DFT results

r2SCAN+rVV10 run on hexagonal Ba5As3H (P6_3/mcm, No. 193) finished: in-plane (ab) hole effective mass = 0.44 mₑ, hole eff. mass (c direction) = 0.20 mₑ
DFT-r2SCAN run on orthorhombic SrYCuSe3 (strontium yttrium copper selenide) (Pnma, No. 62) finished: b-axis hole mass m_h,b = 0.49 mₑ, m_h* along a = 1.1 mₑ, hole eff. mass (c direction) = 2.3 mₑ